First-principles data

crystal	space group	case	theory	γ$_{surf}$ [J m⁻²]
(10$\bar{1}$0)-oriented Ta$_{2}$NbC$_{3}$ surface	P$\bar{3}$m1	11.0 Å thick	GGA-PBE	3.28